Crystal  Case  Theory  Remark  Result
wurtzite BeO  tungsten interstitial migration, path: the lowest for long-range travel within one plane, charge +2  r2SCAN  a rival form or path lies close; the supercell may bias an open shell's anisotropy; not checked against measurements  diffusion barrier at -1.5% volume change under isotropic (hydrostatic) strain 1.631 eV; diffusion barrier at +1.5% volume change under isotropic (hydrostatic) strain 1.516 eV; migration energy at -2% biaxial strain in the (001) plane 1.326 eV; minimum hopping barrier among orientations at ε = -1% under uniaxial stress σ ∥ [100] 1.532 eV
fcc Ni  helium interstitial migration, path: the lowest for long-range travel  RPBE  this method missed its lab check  diffusion barrier at -1.5% volume change under isotropic (hydrostatic) strain 0.111 eV; diffusion barrier at +1.5% volume change under isotropic (hydrostatic) strain 0.119 eV; migration energy at -2% biaxial strain in the (111) plane for the most favorable orientation 0.098 eV; minimum hopping barrier among orientations at ε = -1% under uniaxial stress σ ∥ [100] 0.113 eV; minimum hopping barrier among orientations at ε = +1% under uniaxial stress σ ∥ [100] 0.115 eV